compound; space group; system; functional; remark; result
Mg/GaP(100); -; -; r²SCAN; -; interfacial energy per unit area (γ_int) -0.00353 J m-2
R-3c Ga2O3(0001) on F-43m InP(111)B; -; -; r2SCAN+rVV10; -; "work of separation (WoS) 1.48 J m-2; minimum distance across the interface d_min 2.07 Å; interface dipole Δ 0.780 eV"
rhombohedral Ba₃P₂O₈(0001) covered by cubic Cu(111); -; -; r2SCAN+rVV10; this method failed a lab check: work of separation; work of separation (WoS) 0.390 J m-2
cubic KH(100)/cubic Cu₃NbS₄(110) heterojunction, fit 3; -; -; r2SCAN+rVV10 with HSE06 band edges; -; "Ev(film) - Ev(substrate) 0.00324 eV; Ec(film) - Ec(substrate) 1.93 eV"
Pt(111) in contact with La₂O₃(0001) (A-type sesquioxide type); -; -; r2SCAN+rVV10; -; interfacial distance 2.08 Å
ZnGaAlTiN₄; Pc; -; r²SCAN; -; "rigidity modulus 87 GPa; Young's modulus (Y) 225 GPa"
cubic MgO(100) covered by hexagonal Ti(0001), fit 2; -; -; r2SCAN+rVV10; this method failed a lab check: work of separation; work of separation (WoS) 1.35 J m-2
V5B6; Cmmm; (111) surface; r²SCAN; -; specific surface energy 3.3 J m-2